* HPbOI, P atom occupying an O lattice site (P_O) in a sheet, 16.7% P-doped: r²SCAN vertical distance between the top and bottom atoms 4.486 angstrom, avg. dopant–NN distance 1.411 angstrom, per-atom area change ΔA/A_0 3.636 %